Sr<sub>2</sub>MnAs<sub>2</sub> (strontium manganese arsenide) [Ibam, orthorhombic] was studied in DFT (r2SCAN), where its volume equals 27.3 A^3/atom.
Within DFT (r2SCAN), Be<sub>15</sub>B<sub>2</sub>C<sub>7</sub> [R3m, rhombohedral] is found to have a volume of 6.8 A^3/atom.
Lu<sub>3</sub>Cu<sub>4</sub>Si<sub>4</sub> (lutetium copper silicide) [Immm, orthorhombic] was studied in DFT (r2SCAN), where its ρ<sub>calc</sub> equals 8.51 g/cm^3, its E<sub>hull</sub> (compound itself excluded from the hull) equals -23 meV per atom, its atomisation energy per atom equals 4.95 eV/atom and its Fermi-level density of states equals 0.20 per eV per atom.
ordered InSb<sub>0.5</sub>As<sub>0.5</sub> [P-4m2, tetragonal] was studied in DFT (r2SCAN), where its compression modulus equals 50 GPa.
TaNiSi (tantalum nickel silicide) [Pnma, orthorhombic] (NM calculation) was studied in DFT (r2SCAN), where its volume equals 13.2 A^3/atom.
VMoO<sub>5</sub> (vanadium molybdenum oxide) [P4/n, tetragonal] was studied in r2SCAN+rVV10, where its formation energy equals -2.34 eV/atom.
Sr<sub>2</sub>VWO<sub>6</sub> (strontium vanadium tungsten oxide) [I4/m, tetragonal] was studied in r2SCAN+U, where its formation energy equals -2.85 eV/atom.
CrWCl6 [P-62m] was studied in r2SCAN+U+rVV10, where its largest local moment equals 2.68 μ_B, its J<sub>s</sub> equals 0.00 T and its energetic preference for ferromagnetism over the lowest-lying alternative ordering equals -131 meV per magnetic atom.
Within DFT (r2SCAN), CsAlTi<sub>2</sub>O<sub>6</sub> (cesium aluminum titanium oxide) [Immm, orthorhombic] is found to have a ρ<sub>calc</sub> of 4.12 g/cm^3, an E<sub>hull</sub> (compound itself excluded from the hull) of 14 meV per atom and an atomisation energy per atom of 6.20 eV/atom.
Ag<sub>3</sub>Cu<sub>2</sub>Au<sub>3</sub>S<sub>4</sub> (silver copper gold sulfide) [R-3m, rhombohedral] was studied in DFT (r2SCAN), where its ρ<sub>calc</sub> equals 8.28 g/cm^3 and its atomisation energy per atom equals 3.36 eV/atom.
Within r2SCAN+rVV10, PtC<sub>6</sub>Bi<sub>2</sub> [R-3m, rhombohedral] is found to have a ρ<sub>calc</sub> of 7.67 g/cm^3, an E<sub>hull</sub> (compound itself excluded from the hull) of 80 meV per atom, an atomisation energy per atom of 6.40 eV/atom and a Fermi-level density of states of 0.26 per eV per atom.
Tl2AuCrF6 [Fm-3m] was studied in r2SCAN+U, where its volume equals 16.4 A^3/atom.
ZnAl<sub>2</sub>S<sub>4</sub> (zinc aluminum sulfide) [Pc, monoclinic] was studied in r2SCAN+rVV10, where its E<sub>hull</sub> (compound itself excluded from the hull) equals 26 meV per atom.
Within PBEsol+DMFT at 600 K, paramagnetic, V<sub>2</sub>SiO<sub>4</sub> [Fd-3m, cubic] (double counting: following, kelvin: 600) is found to have a calculated paramagnetic-phase band gap from dynamical mean-field theory of 2.2 eV, a maximum single-axis long-lived local moment of the paramagnetic phase from DMFT of 2.9 μ_B and a largest single-axis instantaneous local moment from dynamical mean-field theory of 2.96 μ_B.
TlLuTe<sub>2</sub> (thallium lutetium telluride) [R-3m, rhombohedral] was studied in r2SCAN+rVV10, where its calculated E<sub>g</sub> equals 0.76 eV.
TlCuSeO<sub>5</sub>H [P2<sub>1</sub>/m, monoclinic] was studied in r2SCAN+rVV10, where its ρ<sub>calc</sub> equals 5.96 g/cm^3, its E<sub>hull</sub> (compound itself excluded from the hull) equals -9 meV per atom and its atomisation energy per atom equals 3.76 eV/atom.
Within DFT (r2SCAN), intermetallic Mn<sub>6</sub>RhGa [P4/mmm, tetragonal] is found to have a largest local moment of 3.83 μ_B, a J<sub>s</sub> of 0.79 T, an abs((N_↑ − N_↓)/(N_↑ + N_↓)) at E<sub>F</sub> of 9 % and an energetic preference for ferromagnetism over the lowest-lying alternative ordering of -247 meV per magnetic atom.
LaCd<sub>2</sub>O<sub>6</sub>As [Cmc2<sub>1</sub>, orthorhombic] was studied in DFT (r2SCAN), where its calculated E<sub>g</sub> equals 1.54 eV.
TlSO3F [P-1] was studied in rev-vdW-DF2, where its volume equals 16.4 A^3/atom.
Within DFT (r2SCAN), intermetallic Ta<sub>3</sub>MoNi<sub>2</sub> [Fmm2, orthorhombic] is found to have a formation energy of -0.18 eV/atom.
Within r2SCAN+rVV10, In<sub>5</sub>AgPo<sub>8</sub> [P-4, tetragonal] is found to have a formation energy of -0.24 eV/atom.
Within r2SCAN linear response, BaFeON [P31] is found to have a magnon band width W<sub>mag</sub> (linear-response method) of 281 meV, a linear-response Curie–Weiss temperature Θ<sub>CW</sub> of -2070 K and a spin-wave velocity (linear response) of 97.6 km/s.
Within DFT (r2SCAN), intermetallic Mg<sub>7</sub>Zn<sub>6</sub> [P6/mmm, hexagonal] is found to have a total magnetic moment per atom of 0.00 μB per atom.
Li<sub>2</sub>BeCo<sub>2</sub>F<sub>8</sub> (lithium beryllium cobalt fluoride) [I2<sub>1</sub>2<sub>1</sub>2<sub>1</sub>, orthorhombic] was studied in r2SCAN+U, where its calculated E<sub>g</sub> equals 3.50 eV.
SnNb<sub>3</sub>Se<sub>3</sub> (tin niobium selenide) [P6<sub>3</sub>/m, hexagonal] was studied in DFT (r2SCAN), where its volume equals 21.4 A^3/atom.
Within r2SCAN+U, MnB2O4 [Pc] is found to have a ρ<sub>calc</sub> of 3.79 g/cm^3.
Within DFT-PBE, CuMg<sub>9</sub>O<sub>10</sub> (copper magnesium oxide) [P-3m1, trigonal] is found to have a ρ<sub>calc</sub> of 3.66 g/cm^3, an E<sub>hull</sub> (compound itself excluded from the hull) of 41 meV per atom, an atomisation energy per atom of 4.84 eV/atom and a Fermi-level density of states of 0.16 per eV per atom.
LaNiSi (lanthanum nickel silicide) [I4<sub>1</sub>md, tetragonal] was studied in DFT-PBE, where its volume equals 20.5 A^3/atom.
hexagonal Laves phase Os<sub>2</sub>Zr was studied in DFT-PBE, where its modulus of elasticity in shear equals 93 GPa and its Young's modulus E equals 251 GPa.
SrNi4Si4 [I4/m] was studied in DFT (r2SCAN), where its total magnetic moment per atom equals 0.00 μB per atom.
Within r2SCAN+rVV10 fit to orders, CsVBr3 [P63/mmc] is found to have a Weiss constant from a fit to ordered spin states of -558 K.
Li<sub>2</sub>NbF<sub>6</sub> (lithium niobium fluoride) [P-31m, trigonal] was studied in DFT (r2SCAN), where its calculated E<sub>g</sub> equals 0.57 eV.